Simulation summary

According to r2SCAN+SOC, RuSiY(100) surface (P4/nmm, no. 129) (14.6-Å-thick slab) (remark: doubtful: it includes the strain energy of another functional's geometry) has a surface energy of 1.80 J/m2.
At the GGA-PBEsol level, dysprosium orthoaluminate (Pnma, no. 62) shows a formation energy of -3.33 eV/atom. In experiments on it, the formation enthalpy is -1794.6 kJ/mol, or -3.72 eV/atom (perovskite, 298 K).
According to HSE06, the (010) surface of HgZnS2 (Pna21) (7.9 Å film) has a computed smallest direct gap of 2.608 eV.
According to HSE06, PdRu$_{4}$Si$_{5}$(110) surface (P4/mmm, no. 123) (4.1-Å-thick slab) has a work function of 4.81 eV.